BaNi₂Cr₂O₈ (space group #1) by PBE+U -> lattice constant a 5.054 Å, lattice constant b 5.061 Å, lattice constant c 8.137 Å
FeIr3 (space group Pm-3m) by PBEsol -> density 19.98 g/cm³, mean distance to the nearest neighbour 2.649 Å, lattice constant a 3.746 Å, mean distance from the Fe site to its 12 nearest neighbours 2.649 Å [observed: density = 19.3 g/cm³ (chengdeite, X-ray density), a = 3.792 Å (chengdeite)]
SrBr₂ (space group #225), on the lattice of SrCl2 by GW (G0W0 from PBE) -> calculated smallest direct gap 6.429 eV
Cd₅HgS₃Se₃ (space group #156) by r2SCAN -> bulk modulus 55 GPa
V₃NiSi₄ (space group #146) by PET-OMat-S (machine-learned potential) (remark: without LO-TO splitting) -> top optical phonon 442 cm⁻¹
PdNiSn₂ (space group #26) by PET-OMat-S (machine-learned potential) (remark: without LO-TO splitting) -> top optical phonon 199 cm⁻¹
B20 CoGe (space group P213), at 5 GPa by PBE -> lowest optical phonon at the zone centre (negative if imaginary) 140.8 cm⁻¹
CrSb (space group P63/mmc), started as wurtzite by PW91 -> net moment 1.5 μB per atom